First-principles data

| compound | case | theory | remark | result |
|---|---|---|---|---|
| amorphous HfO2 with 6.7 OH per nm² | surface Hf atom (bonded to 6 O, and to N of the adsorbate; 1.5 Å below the adsorbate-free surface's top heavy atom) beside the adsorbed product of the step O-H* + Ta(NMe2)5 → O-Ta(NMe2)4* + HNMe2, coverage 0.84 per nm² | r2SCAN+rVV10 | one small patch, and a learned potential made the glass; the product may have lower forms | d_min(Hf–O) 2.02 Å; distance from Hf to its farthest bonded O neighbor 2.28 Å; bond length between surface Hf and adsorbate N 2.31 Å |
| am-Al2O3 with a surface OH concentration of 7.2 per nm² | Hf atom (bonded to 4 O, and to 3 O of the surface) of intact adsorbed Hf(OEt)4, surface concentration Γ = 0.45 nm⁻² | r2SCAN+rVV10 | one small patch, and a learned potential made the glass; the surface is metastable, as it has a lower form; a bond of the surface opens | d_min(Hf–O) 1.97 Å; distance from Hf to its farthest bonded O neighbor 2.24 Å; length of the shortest bond from hafnium to surface oxygen 2.32 Å; maximum bond length r_max(Hf–O_surf) 2.49 Å; height h above the top non-H atom of the adsorbate-free slab 0.4 Å |